We ran r2SCAN on Cr4 Ni1 S8 Zn1 in F4̄3m and found that its average Bader volume of Zn is 13.1 Å^3, its average Bader volume of Ni is 13.3 Å^3, its average Bader volume of Cr is 9.5 Å^3 and its average Bader volume of S is 22.6 Å^3.
We ran r2SCAN+rVV10 on Ge2SbS3 in P21/m and found that its average Bader volume of Ge is 16.8 Å^3, its average Bader volume of Sb is 25.2 Å^3 and its average Bader volume of S is 27.2 Å^3.
We ran r2SCAN+rVV10 on Te16 Ti9 in P2/m and found that its average Bader volume of Ti is 11.1 Å^3 and its average Bader volume of Te is 35.0 Å^3.
We ran r2SCAN on La3RuAu2 in Cmmm and found that its average Bader volume of La is 22.1 Å^3, its average Bader volume of Ru is 26.5 Å^3 and its average Bader volume of Au is 29.7 Å^3.
When Ba4 Cu12 Rb6 Se13 in Im3̄ is calculated with r2SCAN+rVV10, the average Bader volume of Rb is 28.3 Å^3, the average Bader volume of Ba is 27.0 Å^3, the average Bader volume of Cu is 13.8 Å^3 and the average Bader volume of Se is 33.4 Å^3.
We ran r2SCAN on Br1 O4 Tm1 W1 in P1̄ and found that its average Bader volume of Tm is 12.8 Å^3, its average Bader volume of W is 11.0 Å^3, its average Bader volume of O is 15.6 Å^3 and its average Bader volume of Br is 34.7 Å^3.
When V7Os in I4/mmm is calculated with r2SCAN, the average Bader volume of V is 12.0 Å^3 and the average Bader volume of Os is 22.2 Å^3.
We ran r2SCAN on Ga4 Mg1 Yb1 in P6̄m2 and found that its average Bader volume of Yb is 16.2 Å^3, its average Bader volume of Mg is 6.7 Å^3 and its average Bader volume of Ga is 22.7 Å^3.
When Fe6 Ge6 Hf1 in P6/mmm is calculated with r2SCAN, the average Bader volume of Hf is 14.0 Å^3, the average Bader volume of Fe is 11.3 Å^3 and the average Bader volume of Ge is 16.3 Å^3.
When FePd3 in Pmmn is calculated with r2SCAN, the average Bader volume of Fe is 10.8 Å^3 and the average Bader volume of Pd is 15.6 Å^3.
We ran r2SCAN on CsLa(SeO3)2 in C2/c and found that its average Bader volume of Cs is 34.7 Å^3, its average Bader volume of La is 18.6 Å^3, its average Bader volume of Se is 16.1 Å^3 and its average Bader volume of O is 16.8 Å^3.
When In2 Sr1 Zn2 in I4/mmm is calculated with r2SCAN, the average Bader volume of Sr is 21.0 Å^3, the average Bader volume of Zn is 20.9 Å^3 and the average Bader volume of In is 29.1 Å^3.